{"formula": "LaScTe₃", "sg": "No. 62", "xc": "DFT (r2SCAN)", "formation energy per atom [eV per atom]": -1.67}
{"formula": "CrPd", "sg": "Cmcm", "xc": "DFT (r2SCAN)", "net magnetic moment μ [μ_B/atom]": 0.00}
{"formula": "CaW₄C₄", "sg": "No. 87", "xc": "DFT (PBEsol)", "bulk modulus K [GPa]": 214}
{"formula": "KCaWReO₈", "sg": "No. 13", "xc": "DFT (r2SCAN)", "bulk modulus K [GPa]": 50}